{"formula": "monoclinic Ba2Sr3CaS6", "sg": "C2/m", "xc": "r2SCAN and r2SCAN+rVV10", "optical dielectric constant": 4.41, "ionic contribution to the dielectric constant": 7.71, "refractive index n": 2.10, "Δn": 0.002, "R (below E_g)": 0.126, "electronic contribution to the polarizability [Å³ per formula unit]": 43.2}
{"formula": "Ag2As3", "sg": "C2/m", "xc": "HSE06 with spin–orbit coupling", "n_i at 600 K [per cm³]": 7.2e+16, "n_i at 900 K [per cm³]": 1.5e+18}